DFT-r2SCAN predicts that SnPtSr (Pnma) has a plasma frequency of 3.41 eV, a rms Fermi velocity of 5.38 ×10⁵ m/s, a resistivity times mean free path of 24.0 ×10⁻¹⁶ Ω m², a lowest plasma frequency of 2.84 eV, a highest plasma frequency of 3.85 eV and a resistivity times mean free path along best axis of 19.7 ×10⁻¹⁶ Ω m². DFT-r2SCAN gives SnCoMgLa2 (P4/mmm) a plasma frequency of 3.25 eV, a rms Fermi velocity of 5.05 ×10⁵ m/s, a resistivity times mean free path of 25.0 ×10⁻¹⁶ Ω m², a lowest plasma frequency of 2.57 eV, a highest plasma frequency of 3.54 eV and a resistivity times mean free path along best axis of 20.6 ×10⁻¹⁶ Ω m². DFT-r2SCAN predicts that Y3Ce5N8 (R-3m) has a plasma frequency of 1.71 eV, a rms Fermi velocity of 1.52 ×10⁵ m/s, a resistivity times mean free path of 35.0 ×10⁻¹⁶ Ω m², a lowest plasma frequency of 1.34 eV, a highest plasma frequency of 1.87 eV and a resistivity times mean free path along best axis of 28.8 ×10⁻¹⁶ Ω m². DFT-r2SCAN gives Ti2NiGa3 (Pmm2) a plasma frequency of 2.83 eV, a rms Fermi velocity of 3.31 ×10⁵ m/s, a resistivity times mean free path of 21.0 ×10⁻¹⁶ Ω m², a lowest plasma frequency of 1.70 eV, a highest plasma frequency of 3.87 eV and a resistivity times mean free path along best axis of 11.6 ×10⁻¹⁶ Ω m². DFT-r2SCAN predicts that Au6Ge2Bi (C2/m) has a plasma frequency of 6.15 eV, a rms Fermi velocity of 8.93 ×10⁵ m/s, a resistivity times mean free path of 12.4 ×10⁻¹⁶ Ω m², a lowest plasma frequency of 5.70 eV, a highest plasma frequency of 6.48 eV and a resistivity times mean free path along best axis of 11.1 ×10⁻¹⁶ Ω m². DFT-r2SCAN predicts that CaFeAgP (P4/nmm) has a plasma frequency of 2.68 eV, a rms Fermi velocity of 3.47 ×10⁵ m/s, a resistivity times mean free path of 30.1 ×10⁻¹⁶ Ω m², a lowest plasma frequency of 1.50 eV, a highest plasma frequency of 3.11 eV and a resistivity times mean free path along best axis of 24.5 ×10⁻¹⁶ Ω m². DFT-r2SCAN predicts that PdAu2Zn7 (P3m1) has a plasma frequency of 7.25 eV, a rms Fermi velocity of 11.0 ×10⁵ m/s, a resistivity times mean free path of 10.6 ×10⁻¹⁶ Ω m², a lowest plasma frequency of 6.32 eV, a highest plasma frequency of 7.67 eV and a resistivity times mean free path along best axis of 9.73 ×10⁻¹⁶ Ω m². DFT-r2SCAN predicts that AgIr3La2As4 (P-4m2) has a plasma frequency of 3.59 eV, a rms Fermi velocity of 4.48 ×10⁵ m/s, a resistivity times mean free path of 19.4 ×10⁻¹⁶ Ω m², a lowest plasma frequency of 2.74 eV, a highest plasma frequency of 3.94 eV and a resistivity times mean free path along best axis of 15.8 ×10⁻¹⁶ Ω m².